Simulation summary

- monoclinic Al2CaO4 [C2, monoclinic]: DD-RSH-CAM calculated excess of the least direct gap over the band gap by DD-RSH-CAM 0.14 eV
- AgInI4 [I-4]: DD-RSH-CAM with spin-orbit coupling calculated excess of the least direct gap over the band gap by DD-RSH-CAM 0.00 eV